PrTlP$_2$S$_7$ (P2$_1$/c)
functional: r2SCAN+rVV10
DOS effective mass m$_d$* of the conduction band: 3.4 m₀
300 K effective density of conduction-band states N$_C$: 1.6e+20 per cm³
energy offset of the second conduction band from the first: 0.00 eV
effective hole mass: 1.5 m₀
m$_h$* (DOS): 2.0 m₀
valence-band effective DOS at 300 K: 6.9e+19 per cm³